Compound; System; Theory; Remark; Smallest projectile–Cl internuclear distance during the collision [Å]; Smallest projectile–Ge internuclear distance during the collision [Å]; Smallest projectile–Si internuclear distance during the collision [Å]; Maximum E_recoil over all Si atoms of the slab [eV]; Maximum E_recoil over all Ge atoms of the slab [eV]; Maximum E_recoil over all Cl atoms of the slab [eV]
Si0.5Ge0.5(100)-(2×1):Cl surface with one Cl bonded to each dimer atom; one impact of a neutral 50 eV Ar atom, incident along the normal, aimed at a point 0.1 Å from the middle of the widest gap between the top atoms, on a line that passes 1.85 Å from Ge 1.2 Å below the top and 0.23 Å from Ge 2.5 Å below the top, slab at 0 K; r²SCAN molecular dynamics; one trajectory, not a mean; 2.63; 1.35; 3.17; 1.33; 34.16; 0.47